At the r2SCAN+rVV10 level, dithallium tritelluride (Tl2Te3) (#9) shows a band centre from the valence band top (filled shells, Te 5p) of -2.48 eV. At the r2SCAN+rVV10 level, K1 P1 Pd1 Se4 (#140) shows a hole mass (in the ab plane) of 1.8 m_e and a hole mass (along c) of 1.3 m_e. According to r²SCAN, Fe6 La1 Sn6 (#191) has an energy of formation of -0.05 eV per atom. At the r²SCAN level, Ga1 O6 Sr2 Ti1 (#225) shows an energy of formation of -2.83 eV per atom. At the r2SCAN+rVV10 level, C14H8F16I2N2 (#2) shows an electron mass (at 22° from [011]) of 2.9 m_e and an electron mass (at 7° from a) of 9.8 m_e. According to r²SCAN, Mg1 Ru2 Y6 (#71) has an elastic constant (C11) of 88.1 GPa, an elastic constant (C12) of 38.2 GPa, an elastic constant (C13) of 43.3 GPa, an elastic constant (C22) of 85.5 GPa, an elastic constant (C23) of 42.5 GPa and an elastic constant (C33) of 106 GPa. According to r²SCAN, B2 La1 Mn2 (#139) has a bulk modulus of 116 GPa. At the r²SCAN level, Al2 Be1 S4 (#121) shows a nearest neighbours (Be–S) of 2.12 Å and a nearest neighbours (Al–S) of 2.27 Å. At the r²SCAN level, CaSnGe2O6 (C2/c) shows a nearest neighbours (Ge–O) of 1.71 Å, a nearest neighbours (Sn–O) of 2.09 Å and a nearest neighbours (Ca–O) of 2.26 Å. At the r²SCAN level, Ga1 La1 Ni1 Zn2 (#44) shows an energy of formation of -0.42 eV per atom. According to r2SCAN+U, GeVO2 (C2/m) has a resistivity times mean free path along worst axis of 434 ×10⁻¹⁶ Ω m². According to r²SCAN, Al3 La2 Ni7 (#10) has a width of hyperbolic range of 0.00 eV and a mean interband ε2 from 800 to 2500 nm of 44. According to HSE, Ca2 O4 Rh1 (#142) has a sizes of the largest moments within atomic spheres (Rh) of 0.56 μB and a sizes of the largest moments within atomic spheres (O) of 0.11 μB. According to r²SCAN, Ag2 La3 Pd6 (#229) has a unscreened plasma energy of free electrons of 1.70 eV, a lowest plasmon of 9.56 eV, a plasmonic quality −ε1/ε2 at 633 nm of 0.04, a sunlight absorbed by an opaque piece of 46 %, a daylight through a 10 nm film of 25 % and a mean interband ε2 from 800 to 2500 nm of 34. According to r²SCAN, Mo7 V1 (#166) has a nearest neighbours (V–Mo) of 2.69 Å. At the HSE level, Na6OsO6 (R-3) shows a calculated band gap of 1.48 eV.